| compound | space group | theory | remark | formation energy referenced to the P6̄m2 phases of Mo₂CSi and W₂CSi [meV per atom] |
|---|---|---|---|---|
| C3 Mo4 Si3 W2 | No. 150 | SCAN | doubtful: it includes the strain energy of another functional's geometry | -4.280 |